| Crystal | Symmetry | System | Theory | Remark | Result |
|---|---|---|---|---|---|
| HCOO/Rh(100) | - | - | optB88-vdW//rev-vdW-DF2 | the same calculation in rev-vdW-DF2 missed its lab check | formation energy relative to H$_{2}$O(g), CH$_{4}$(g) and H$_{2}$(g) 0.87 eV |
| monoclinic hafnium(IV) oxide | - | Lu$_\text{Hf}$–Ti$_\text{Hf}$, charge +1, spin 1, about C1 symmetry, nucleus: Ti with 7 O at 1.82 to 2.22 Å, part of the defect, 2.08 Å from the atom with the most spin | DD-PBE0 on HSE06 geometries | transition-metal guests' couplings missed their lab check; much of the isotropic part may be the PAW potential's error; the orbital term is left out, and may be large | ⁴⁷Ti Fermi contact term a$_{iso}$ 1.67 MHz |
| La at the Cu/TiN coincidence phase boundary with (111) planes facing each other and N-terminated TiN | - | 1 solute per 0.66 nm², 4:3 surface unit cell match, twist angle 30°, TiN strain -2.4% and -2.4% | DFT (PBEsol) | not checked against measurements; an idealized interface, with no sites tried inside the TiN; may depend strongly on the coverage; the two sides sheared, so it depends on the coverage | E$_{seg}$ at the most favorable segregation site, relative to a substitutional site in bulk Cu (negative if bound) -2.00 eV |
| amorphous InZnO_x (In/Zn = 1/2) | - | H atom (neighbours Zn at 1.76 Å (which has 4 O), In at 1.86 Å (4 O), In at 2.38 Å (5 O); nearest O at 2.43 and 2.46 Å) at an O vacancy with one H 2.7 Å away (charge 0; as H on metal; the missing O was bonded to 1 In and 3 Zn; the metals nearest to the vacant site are Zn at 1.8 Å, Zn at 1.9 Å, Zn at 1.9 Å, In at 2.6 Å and In at 2.9 Å) | DFT (r2SCAN) | a learned potential made the glass; it may ionize in a larger cell; this form is never the stable one in HSE06 | s-projected atomic spin population (PAW sphere) 0.011 electrons |
| hydroxylated alpha-phase Al$_{2}$O$_{3}$ (0001) with 15.3 × 10¹⁴ bridging OH groups per cm² | - | I atom (in HfI3; bonded to Hf; accepting an H bond from O; one of 3 alike) of the adsorbed product of the step O-H* + HfI4 → O-HfI3* + HI, θ = 0.73 nm⁻² | r2SCAN on r2SCAN+rVV10 geometries | the product may have lower forms | I Bader charge (ground state) -0.60 e; QTAIM charge of I in the presence of the core hole, including the hole's charge 0.10 e; increase in the adsorbate's Bader electron population with the core hole (an overestimate of the charge transfer) 0.18; range of initial-state I 3d5/2 core-level shifts among like atoms (max − min) 0.44 eV |
| a single Ag adatom at an A step (with a square microfacet) of Pt(111) | - | - | RPBE | the same calculation in r2SCAN+rVV10 missed its lab check on metal adatoms | E$_{ads}$ at the step foot (vs. free atom, negative = bound) -2.504 eV |
| AlAs:Ge (F-43m, N_Ge = 6.8×10²⁰ cm⁻³, 3.12% of As sites) | - | periodically repeated neutral dopants, lattice constants fixed at the undoped r2SCAN values, no SOC | HSE06 on r2SCAN geometries | not checked against measurements; unreliable, as the coarse k-mesh may polarize the carriers falsely | minority-minus-majority spin splitting of the valence band maximum (VBM) 0.157 eV; CBM spin splitting (minority − majority) 0.003 eV |
| parallel heterobilayer of CdCl$_{2}$ on HfSe$_{2}$ with AbC BcA stacking | - | stacking listed bottom to top, anions in uppercase, layers strained to a common in-plane lattice constant | DFT (LDA) | not checked against measurements | E − E(AbC AbC) 12.05 meV per unit cell; distance from the top atomic plane of the lower layer to the bottom atomic plane of the upper layer 3.001 Å; electrostatic potential of the top vacuum region relative to the bottom one 27.2 mV; frequency of the shearing vibration between rigid layers 12.0 cm-1; out-of-plane rigid-layer mode frequency 30.0 cm-1 |
| oxygen vacancy (V_O) in low-density amorphous InGaZnO$_{4}$ (ρ = 4.75 g/cm³) | - | 168-atom model no. 7, E$_{F}$ = E$_{CBM}$, chemical potential from ½O$_{2}$ | HSE06 (relaxed in HSE06) | a learned potential made the glass; not checked against measurements | ΔE$_{f}$ of the most stable configuration among the sites, q = 0 2.21 eV |
| reaction Ru(acac)2(CO)2(g) + 3 [AlH(CH3)2]2(g) → RuAl6(s) + 2 CH3CCC(CH3)O(g) + 2 CO(g) + H2(g) + 10 CH3(g) + 2 CH4(g) + 2 H2O(g) | - | acac: acetylacetonate | ωB97M(2) with measured sublimation enthalpies and rev-vdW-DF2's formation energy of the solid | the same calculation in ωB97M-V missed its lab check | Δ$_{r}$H(298 K) 21.30 eV |
| fluorine-terminated bixbyite-type Y$_{2}$O$_{3}$(111) with a F surface density of 3.1 nm⁻² | - | reaction Y* + 3 F* + 2 Si(CH3)3(OCH3)(g) → Y vacancy + YF(OCH3)2(g) + 2 SiF(CH3)3(g) at a top Y atom (originally bonded to 3 O and 3 F), 1.94 nm² slab cell | RPBE//r2SCAN+rVV10 | r2SCAN+rVV10 missed its lab check on which materials etch | energy change of the overall reaction per etched atom 6.08 eV |
| amorphous GaZnO_x (Ga/Zn = 5/1) | - | Ga atom (bonded to 5 O; 3.91 Å from the defect) at interstitial H (charge -1; as a hydroxyl; nearest metals Ga at 2.5 Å, Ga at 2.5 Å, Ga at 2.5 Å, Zn at 2.6 Å and Ga at 3.2 Å) | DFT (r2SCAN) | not checked against measurements; a learned potential made the glass; metals trap two of the electrons; without the cell's charged background, about 0.2 eV higher per unit of positive charge; with the core hole its sign may differ | Ga 1s binding energy shift in the initial-state approximation, relative to the Ga mean in the pristine film -0.43 eV; Ga 1s BE shift (initial state only, same atom, defective minus pristine) 0.12 eV |
| Al(Me-amd)Cl2 adsorbed on Al/Cu-terminated θ-CuAl2(101) | - | Me-amd: N,N'-dimethylacetamidinate | r2SCAN+rVV10//rev-vdW-DF2 | the same calculation in rev-vdW-DF2 missed its lab check on binding energies; some starts fell apart, so it may be short-lived | harmonic ΔG$_{ads}$ at 200 °C, 10 Pa -0.29 eV; harmonic ΔG$_{ads}$ at 300 °C, 10 Pa 0.02 eV; harmonic ΔG$_{ads}$ at 400 °C, 10 Pa 0.32 eV |
| a shorted capacitor of wurtzite Al0.67Sc0.33N (0001) between Mo(110) electrodes | - | 8 cation planes thick, ordered alloy with zigzag chains of the rarer cation, bcc Mo strained to fit the film, single domain, with 1/3 O added for each outermost cation at its top interface, polarized toward the top interface | r2SCAN+rVV10 | not checked against measurements; an interface reacted | P$_{z}$(film center)/P$_{z}$(bulk) 101 % |
| bare Ta(110) | - | ordered monolayer of C6H6O (R-OH → RO* + ½ H2, R = phenyl), 4.35 molecules per nm², 2 per cell | optB88-vdW on rev-vdW-DF2 geometries | this kind of calculation missed its lab check; such changes were mostly too negative; noisy by about 0.05 eV; a ring has leant over, and binds through its carbons | change in work function after coating (Δφ) -1.85 eV |
| trimolybdenum silicide | Pm-3n | He at a vacancy trap on the Mo sublattice | RPBE on rescaled r2SCAN geometries | not checked against measurements | log10 of the vacancy-to-host-atom ratio at which half of the helium is trapped at 100 °C -54.6; log10 of the vacancy-to-host-atom ratio at which half of the helium is trapped at 400 °C -30.3; log10 of the vacancy-to-host-atom ratio at which half of the helium is trapped at 800 °C -19.0 |
| Os | P63/mmc | Cd migration by the vacancy mechanism, on Os's site, paired with a vacancy of Os | DFT (r2SCAN) | - | Q$_{B}$(Cd, TS) from Bader charge analysis 0.33 e; local magnetic moment on Cd in the transition state 0 μB; saddle-point relaxation volume 3.0 Å3; nearest cadmium-osmium distance at the transition state 2.64 Å |
| shorted capacitor of polar (Pca21) Hf0.5Zr0.5O2 (001) on Ti-ended TiN(111) and under Al(111) | - | 8 cation planes thick, ordered alloy, rock-salt TiN and fcc Al strained to fit the film, abrupt single-domain model, polarization counted from cubic fluorite, polarized away from the top interface | PBEsol with a finer k-mesh on r2SCAN+rVV10 geometries | the same calculation in HSE06 missed its lab check; the top electrode is strained by up to 6.9%; an electrode reconstructed; the film became distorted at an interface | conduction-band offset from the electrode Fermi level (P away from the interface) 1.06 eV; electron barrier height for polarization directed toward the interface 0.30 eV; hole SBH at the interface on the tail side of the polarization vector 2.92 eV; p-type Schottky barrier with polarisation pointing towards the interface 3.68 eV |
| wurtzite gallium mononitride | - | Li$_\text{Ga}$–H$_\text{i}$, ground-state structure at each charge state q | DD-r2SCAN | not checked against measurements | lowest eigenvalue of the elastic dipole tensor in charge state -1, with the Fermi level at the VBM (positive for lattice expansion) 3.8 eV; second-largest principal value of the elastic dipole tensor P$_{ij}$ at q = -1 with the Fermi level at the valence band edge (positive sign for expansion) 3.8 eV; P$_{max}$(q = -1, E$_{F}$ = E$_{VBM}$), largest eigenvalue of the elastic dipole tensor (positive = expansion) 6.9 eV |
| a bilayer of ZrSSe (S-Zr-Se from the bottom) on ZrSe2 midway between AbC AcB and AbC BaC stacking | - | sites lettered from the bottom, anions in capitals, strained to a common lattice | HSE06-D3(BJ) on r2SCAN+rVV10 geometries | not checked against measurements; sensitive to the layer spacing, which this method didn't relax | stacking energy ΔE$_{stack}$ relative to the AbC AcB registry 20.81 meV per unit cell |
| hydrogenated amorphous silicon carbide (SiC:H) with 42% H (modelled as Si40C44H60) | - | reaction Si-C + HCl → Si-Cl + H-C of one molecule with one Si-C bond, at one 1.95 Å bond picked as typical, with the attacked Si bonded to 1 H and 3 C, and the leaving C to 4 Si at angles of 108°, 109° and 110° to the bond | r2SCAN+rVV10 | this method missed its lab check on reaction energies; the glass is a bond-switching model | Δ$_{r}$G at 25 °C and gas partial pressures of 1 bar each 0.37 eV; Δ$_{r}$G at 400 °C and gas partial pressures of 1 bar each 0.98 eV; Δ$_{r}$G at 900 °C and gas partial pressures of 1 bar each 1.78 eV |
| zinc-blende SiGe | F-43m | P on Si's site next to interstitial F, an ordered alloy, charge 0, Cs symmetry, local vibrational mode: the 3rd highest of 7, in a phonon gap | PBEsol at r2SCAN's lattice | its lab check passed, but had no case like this | harmonic vibrational frequency (64-site supercell, single k-point) 321 cm-1 |
| lead zirconate titanate 50/50 | R3m | Sr$_\text{Zr}$ | DD-RSH-CAM | this charge state isn't settled | minimum Sr–O interatomic distance in charge state +2 2.28 Å; displacement of Sr from the lattice site in charge state +2 0.26 Å; minimum Sr–O interatomic distance in charge state -2 2.27 Å; displacement of Sr from the lattice site in charge state -2 0.06 Å |
| gaseous Ta(BCl2NC(CH3)3)(N(CH3)2)3Cl | - | - | ωB97X-D3(BJ) | a species has a lower, rearranged form | molecular dipole moment 5.34 D |